[PET-OMAD-S (machine-learned potential)] Zr2B (zirconium boride) (R-3m, #166): energy of formation = -0.53 eV per atom
[PBEsol] ScBr2I (P63/mmc, #194): energy of formation = -1.34 eV per atom
[r2SCAN] In3GaAl2P6 (indium gallium aluminum phosphide) (P3m1, #156): energy of formation = -0.48 eV per atom
[optB86b-vdW] CaCuPtSi2 (I-4m2): energy of formation = -0.68 eV per atom
[r²SCAN+D4] BaSrB2O5 (P1, #1) (remark: doubtful: it includes the strain energy of another functional's geometry): energy of formation = -3.03 eV per atom
[r2SCAN] ZrPd8 (I4/mmm): energy of formation = -0.45 eV per atom
[r²SCAN+D4] LiBaOH (P4/nmm): energy of formation = -1.70 eV per atom
[PBEsol] AgBiS2 (silver bismuth sulfide) (P-4m2, #115): energy of formation = -0.13 eV per atom [experiment: AgBiS2 (phase not stated): formation enthalpy -118.6 kJ/mol (298 K, EMF)]